Simulation summary

compound; theory; remark; DC dielectric constant
amorphous HfLaOx (Hf:La = 93:7); r²SCAN; a learned potential made the glass; 19.764
amorphous Ta74Ti26 oxide; r²SCAN; a learned potential made the glass; 21.631
amorphous silicon-carbon (73 at.% Si and 27 at.% C, 2.516 g/cc); r²SCAN; a learned potential made the glass; 18.912
amorphous Zr0.69Al0.19Ti0.12Ox; r²SCAN; a learned potential made the glass; 20.833
amorphous Si0.6Al0.18Zr0.13Mg0.09Ox; r²SCAN; a learned potential made the glass; 6.221
amorphous Hf0.51Mg0.26Lu0.23Ox; r²SCAN; a learned potential made the glass; 16.448
amorphous Hf93Ti7 oxide; r²SCAN; a learned potential made the glass; 19.666
amorphous indium tin gallium oxide (In0.64Sn0.29Ga0.07O1.645); r²SCAN; a learned potential made the glass; 15.654
amorphous Ge–Se–S (31 at.% Ge, 46 at.% Se and 23 at.% S); r²SCAN; a learned potential made the glass; 6.955
amorphous In0.71Sn0.18Mg0.06Ga0.05Ox; r²SCAN; a learned potential made the glass; 16.623
amorphous Zn76Ga9Sn8Al7 oxide; r²SCAN; a learned potential made the glass; 12.586
amorphous Ta0.65Zr0.29La0.06Ox; r²SCAN; a learned potential made the glass; 19.515